Computed values

Within ωB97M-V/SMD//B3LYP-D4, the first transition state (TS1) along the pathway by which HF breaks the Hf–O bond of Hf(OH)3-OHf(OH)3 (a cluster representing HfO2) in water (2 further explicit waters, etchant at 1 mol/L, a path on which the metal first binds the new group; at this point: Hf-F forms and H transfer) is found to have a Wiberg bond index (WBI) for the Hf-O bond to the departing group of 0.52, an intrinsic atomic orbital partial charge on the central hafnium atom of 1.82 e, a leaving O atom charge (IAO) of -0.81 e and a Wiberg bond order of the Hf–F bond being formed of 0.05. the first transition state in the aqueous cleavage of the Hf-O bond of Hf(OH)3-OSi(OH)3 (a cluster model of a silicate of Hf) by HF (3 further explicit waters, etchant at 1 mol/L, a path on which the metal first binds the new group; at this point: Hf-F forms) was studied in ωB97M-V/SMD//B3LYP-D4, where its Wiberg bond index (WBI) for the Hf-O bond to the departing group equals 0.69 and its Wiberg bond order of the Hf–F bond being formed equals 0.11.